DFT results

When Cs2Rb2TeSe in Aem2 is calculated with DFT (PBEsol) (remark: doubtful: it relaxed to a cell whose proportions differ from the given one's by over 8%), the hole effective mass (harmonic mean over directions) is 2.210 m0 and the E − E(Imma ordering) is -0.163 meV atom⁻¹.

When Cd4MgS8Zn3 in P3m1 (uniaxial ε_[0001] = +1.6%, ε⊥ = 0) is calculated with DFT (PBEsol), the hole effective mass (harmonic mean over directions) is 0.457 m0, the strain energy Es is 1.738 meV atom⁻¹ and the stress along the uniaxial loading direction (positive for tension) is 1.808 GPa.

When BaPb2Te3 in P-3m1 (-0.5% (0001) biaxial strain) is calculated with AM05, the hole effective mass (harmonic mean over directions) is 0.273 m0, the strain energy Es is 0.329 meV atom⁻¹ and the average of the two in-plane principal stresses (tension taken as positive) is -0.247 GPa.

We ran DFT (PBEsol) on zircon-type ScPO4 in I41/amd (remark: doubtful) and found that its hole effective mass (harmonic mean over directions) is 2.432 m0.

When neon (Ne) in Im-3m ((001)-plane biaxial strain: +3%, cell clamped out of plane) is calculated with HSE06+D3 (remark: doubtful: two programs disagree under rVV10), the hole effective mass (harmonic mean over directions) is 5.938 m0 and the strain energy Es is -2.680 meV atom⁻¹.

When C6H6N2O2 in Pna2_1 (pressure: 4 GPa) is calculated with rVV10 (remark: doubtful), the hole effective mass (harmonic mean over directions) is 5.551 m0.

When SbNO in I212121 (-3% uniaxial strain along [001]) is calculated with HLE17, the hole effective mass (harmonic mean over directions) is 4.541 m0.

We ran rVV10 on Sn2HfSSe5 in P3m1 and found that its hole effective mass (harmonic mean over directions) is 0.642 m0.

We ran r2SCAN+D3(BJ) on PAt3 in R-3 and found that its hole effective mass (harmonic mean over directions) is 1.571 m0.

We ran SCC-DFTB+LJ (tight binding) on C28H22O2S4 in P2_1/c (pressure: 2 GPa) and found that its hole effective mass (harmonic mean over directions) is 2.932 m0.

We ran PBEsol+D3 on CIn2S in I-42d and found that its hole effective mass (harmonic mean over directions) is 0.189 m0, its G_VRH is 36.45 GPa, its VRH-averaged elastic modulus E is 95.72 GPa, its elastic stiffness c11 is 117.3 GPa and its elastic stiffness c12 is 69.73 GPa.

When Y3ScO6 in R3 (+1.6% uniaxial strain along [0001]) is calculated with HSE06 hybrid DFT (remark: doubtful), the hole effective mass (harmonic mean over directions) is 2.347 m0.

When C12H14N4O6Zn in P-1 (at 1 GPa) is calculated with r2SCAN+D4 (remark: doubtful), the hole effective mass (harmonic mean over directions) is 2.571 m0.

When Cl6In2LaNa in R3 is calculated with TASK (remark: doubtful), the hole effective mass (harmonic mean over directions) is 4.643 m0.

When BaSr2Zn3O6 in C2 is calculated with r2SCAN meta-GGA (remark: doubtful), the hole effective mass (harmonic mean over directions) is 2.438 m0.

We ran r2SCAN meta-GGA on LuScTa2N4O2 in Fmm2 and found that its hole effective mass (harmonic mean over directions) is 0.422 m0 and its median energy of optical transitions is 5.006 eV.

When MgSc2HfO6 in R3 is calculated with HSE06 hybrid DFT (remark: doubtful), the hole effective mass (harmonic mean over directions) is 1.309 m0.

We ran rev-vdW-DF2 on Br2Cl2NaTl in Cm (remark: doubtful) and found that its hole effective mass (harmonic mean over directions) is 1.374 m0.

We ran MN15-L on potassium oxide (K2O) in P4_2/mnm (remark: doubtful) and found that its hole effective mass (harmonic mean over directions) is 4.307 m0.

When indium disilicate (In2Si2O7) in Fd-3m (pressure: 10 GPa) is calculated with SCAN+rVV10, the hole effective mass (harmonic mean over directions) is 1.560 m0.

When KAg2PSe4 in I222 (on the lattice of KAu2PSe4) is calculated with r2SCAN meta-GGA, the hole effective mass (harmonic mean over directions) is 0.471 m0.

We ran MS2 on Cu2MgSSe3Si in Cm (-0.8% (001) biaxial strain) and found that its hole effective mass (harmonic mean over directions) is 0.541 m0.

We ran r2SCAN+D3(BJ) on C2H8N4O3 in P2_1/c (pressure: 0.5 GPa) (remark: doubtful) and found that its hole effective mass (harmonic mean over directions) is 4.040 m0.

When C12H8N2O4 in P-1 (pressure: 1 GPa) is calculated with DFT-LDA (remark: doubtful), the hole effective mass (harmonic mean over directions) is 5.110 m0.

We ran DFT (PBEsol) on AlCoCu2O4 in P-3m1 and found that its hole effective mass (harmonic mean over directions) is 3.617 m0.

We ran r2SCAN meta-GGA on Sr2CuGaO3S in P4/nmm (+5.4% shear strain between [001] and [110]) and found that its hole effective mass (harmonic mean over directions) is 1.087 m0, its strain energy Es is 7.963 meV atom⁻¹ and its shear stress is 3.261 GPa.

When BiLuO3 in R3c is calculated with optB88-vdW (remark: doubtful), the hole effective mass (harmonic mean over directions) is 2.204 m0.

When SrTe6Zn5 in C2/m is calculated with DFT (PBEsol) (remark: doubtful: the gap is so narrow that the bands may be inverted), the hole effective mass (harmonic mean over directions) is 0.351 m0.

We ran r2SCAN meta-GGA on CdPbSe2 in P6_3mc and found that its hole effective mass (harmonic mean over directions) is 1.268 m0.

We ran rev-vdW-DF2 on C2H7N3O2 in P-1 (pressure: 2 GPa) and found that its hole effective mass (harmonic mean over directions) is 3.053 m0.

We ran r2SCAN meta-GGA on AgCsPdSe2 in Imm2 (remark: doubtful: the gap is so narrow that the bands may be inverted) and found that its hole effective mass (harmonic mean over directions) is 0.723 m0.

We ran DFT (PBEsol) on AlO6ScZn3 in R3m and found that its hole effective mass (harmonic mean over directions) is 1.075 m0.